Calculated properties

rev-vdW-DF2 run on the reaction PF3* → PF2* + F* on Al/Rh-terminated RhAl(110) (remark: this method missed its lab check) finished: activation barrier from the adsorbed reactant = 0.94 eV, energy of the transition state relative to the gas-phase reactant = -0.81 eV
RPBE//rev-vdW-DF2 run on reaction Al(N(CH3)2)(Me-amd)* → Al(Me-amd)* + N(CH3)2* on Al-terminated θ-CuAl2(001), Me-amd: N,N'-dimethylacetamidinate finished: activation barrier from the adsorbed reactant = 0.61 eV
RPBE//rev-vdW-DF2 run on cyclo[CCHCHCH(O)CHCH]_ads → cyclo[CCCHCH(O)CHCH]_ads + H_ads at the ruthenium (10-15) surface finished: activation barrier from the adsorbed reactant = 0.88 eV
r2SCAN+rVV10//rev-vdW-DF2 run on CH3NH2* decomposition to CH3* and NH2* over the Si-terminated (210) facet of HfSi (lattice parameters ordered b < c < a) (remark: the same calculation in rev-vdW-DF2 missed its lab check) finished: activation barrier from the adsorbed reactant = 2.28 eV, energy of the transition state relative to the gas-phase reactant = 0.67 eV